First-principles data

Crystal; Case; Theory; r(Si-Br) [angstrom]; r(Si-N) [angstrom]; Angle Br-Si-N [degrees]
gaseous SiBr(NMe2); name: bromo(dimethylamido)silicon; ωB97X-D3(BJ); 2.274; 1.703; 102